The reaction C4H9S* → C4H9* + S* at a full inhibitor layer of butanethiol (bound by BuSH → C4H9S* + ½ H2; 5.4 per nm²) on clean (111) facet of Pt (1.67 nm² of surface per supercell) was studied in transition-state theory on r2SCAN+rVV10 (remark: this method missed its lab check on layers' densities and losses; the reference surface relaxed to a lower form; with estimated vibrations), where its Arrhenius E$_a$ of the forward reaction at 250 °C equals 0.72 eV, its log10 of the forward pre-exponential factor (in s⁻¹) at 250 °C equals 12.9, its decadic logarithm of the rate constant for the forward step in s⁻¹ at 250 °C equals 6.0 and its log10 of the one-way (forward) rate per site in s⁻¹ at 250 °C, with no reverse reaction equals 6.0.

Within transition-state theory on r2SCAN+rVV10, the reaction C3H9OSi* + H* → C3H10OSi at a full inhibitor layer of (dimethylamino)trimethylsilane (bound by SiMe3(NMe2) + H* → SiC3H9* + C2H7N; 3.1 per nm²) on monoclinic HfO$_2$(-111) hydroxylated to 2.3 OH/nm² at terminal sites and 2.3 OH/nm² at bridging sites (1.31 nm² of surface per supercell) (remark: this method missed its lab check on layers' densities and losses; a lower path may exist) is found to have an Arrhenius E$_a$ of the forward reaction at 250 °C of 0.85 eV, a log10 of the forward pre-exponential factor (in s⁻¹) at 250 °C of 13.4, a decadic logarithm of the rate constant for the forward step in s⁻¹ at 250 °C of 5.3 and a log10 k$_r$ (reverse reaction, k$_r$ in s⁻¹) at 250 °C of 10.8.